{"compound": "Au3NbS3Te", "space_group": "R3m", "method": "PBEsol", "stiffness matrix element C33 [GPa]": 51.34, "stiffness matrix element C44 [GPa]": 25.77, "ω_max(Γ) of the simulation cell [cm^-1]": 374.9, "Poisson's ratio (Voigt–Reuss–Hill average)": 0.274, "polycrystalline P-wave velocity [km s⁻¹]": 3.044, "polycrystalline transverse sound velocity [km s⁻¹]": 1.700}
{"compound": "tetragonal CaLa₂Cu", "space_group": "P4/mmm, tetragonal", "method": "PBEsol", "stiffness matrix element C33 [GPa]": 37.61, "stiffness matrix element C44 [GPa]": 16.37, "ħω_p (directional average) [eV]": 3.158, "Drude ħω_p (ab-plane component) [eV]": 3.421, "c-axis Drude plasma frequency [eV]": 2.553, "⟨ρλ⟩ (orientational average) [10⁻¹⁶ Ω m²]": 17.75}